Calculations on Rh2Ta (I4_1/amd, No. 141) with PET-OMat-S (machine-learned potential) yield an energy relative to the Pnma phase of -5.88 meV/atom. Calculations on Ti2NaO4 (Fd-3m, No. 227) with LAK (remark: doubtful: it includes the strain energy of another functional's geometry) yield an energy relative to the Pnma phase of 35.74 meV/atom. With WC, we obtain for HfSi (P6_3/mmc, No. 194) (remark: doubtful: it includes the strain energy of another functional's geometry) an energy relative to the Pnma phase of 743.3 meV/atom. With RPA@r²SCAN, we obtain for IrGe (P63/mmc) an energy relative to the Pnma phase of 69.24 meV/atom. With DFT (LDA), we obtain for rock-salt HgO (Fm-3m) (remark: doubtful: it includes the strain energy of another functional's geometry) an energy relative to the Pnma phase of 121.8 meV/atom. With hybrid DFT (HSE06), we obtain for delta-WN (remark: doubtful: it includes the strain energy of another functional's geometry) an energy relative to the Pnma phase of 139.1 meV/atom. With HSEsol, we obtain for WP (P6_3/mmc, No. 194) (remark: doubtful: it includes the strain energy of another functional's geometry) an energy relative to the Pnma phase of 808.6 meV/atom. Calculations on OF2 (P4_2/mnm, No. 136) with DFT (LDA) (remark: doubtful: it includes the strain energy of another functional's geometry) yield an energy relative to the Pnma phase of 488.2 meV/atom. Calculations on Ni2Ge (P4/nmm, No. 129) with PET-OMat-S (machine-learned potential) yield an energy relative to the Pnma phase of 34.52 meV/atom. Calculations on Bi (Pnma, No. 62) (initial structure: P21/m) with DFT (r2SCAN) yield an energy relative to the Pnma phase of 0.00 meV/atom. Calculations on PtTiSi (P6_3mc, No. 186) with HSEsol (remark: doubtful: it includes the strain energy of another functional's geometry) yield an energy relative to the Pnma phase of 87.26 meV/atom. With DFT (LDA), we obtain for CSe2 (Pna2_1, No. 33) an energy relative to the Pnma phase of 3.87 meV/atom. With DFT (LDA), we obtain for BiSF (P6_3mc, No. 186) (remark: doubtful: it includes the strain energy of another functional's geometry) an energy relative to the Pnma phase of 61.77 meV/atom. Calculations on PdTiSi (P-62m, No. 189) with LDA (VWN) (remark: doubtful: it includes the strain energy of another functional's geometry) yield an energy relative to the Pnma phase of 38.35 meV/atom. Calculations on ZrGe (F-43m) with DFT (PBEsol) yield an energy relative to the Pnma phase of 1214 meV/atom. Calculations on TlPbBr3 (Pm-3m) with N12-SX (remark: doubtful: it includes the strain energy of another functional's geometry) yield an energy relative to the Pnma phase of 88.89 meV/atom. With DFT (PBEsol), we obtain for SnAuZr (P6_3/mmc, No. 194) an energy relative to the Pnma phase of 17.40 meV/atom. With WC, we obtain for CsPbBr3 (I4/mcm) (remark: doubtful: it includes the strain energy of another functional's geometry) an energy relative to the Pnma phase of 2.87 meV/atom. With vdW-DF3-opt1, we obtain for PdPtSi (P4/nmm, No. 129) (remark: doubtful: it includes the strain energy of another functional's geometry) an energy relative to the Pnma phase of 88.74 meV/atom. With WC, we obtain for AlFe (R-3m, No. 166) (remark: not the ground state; doubtful: it includes the strain energy of another functional's geometry) an energy relative to the Pnma phase of 118.7 meV/atom. Calculations on PbCsI3 (Cmcm, No. 63) with DFT (LDA) (remark: doubtful: it includes the strain energy of another functional's geometry) yield an energy relative to the Pnma phase of 21.07 meV/atom. Calculations on CO2 (Pnma, No. 62) (Pna2_1 starting structure) with rVV10 yield an energy relative to the Pnma phase of 0.00 meV/atom. Calculations on LiVPO5 (C2/m) with PET-OMat-S+D3(BJ) (machine-learned potential) yield an energy relative to the Pnma phase of 132.0 meV/atom. With RPA@r²SCAN, we obtain for PtTaSi (F-43m, No. 216) an energy relative to the Pnma phase of 429.9 meV/atom.